Calculated properties

Task: estimate the r2SCAN meta-GGA result for monoclinic Cm(CO3)2 in Cc.
Answer: total moment μ_tot 6 μB per formula unit and saturation magnetisation μ_0M_s 0.66 T

Task: estimate the r2SCAN meta-GGA result for Be2Cm2GeO7 in P-421m.
Answer: total moment μ_tot 0.00 μB per formula unit

Q: What does r2SCAN+rVV10 give for KCuCm2Se4 in Cmcm?
A: The total moment μ_tot is 0.00 μB per formula unit.

Q: What does r2SCAN meta-GGA give for Cm2SCl4 in C2/c?
A: The total moment μ_tot is 0.00 μB per formula unit.

Q: What does r2SCAN+U give for monoclinic SrCoCmSbO6 in Cm?
A: The total moment μ_tot is 0.00 μB per formula unit.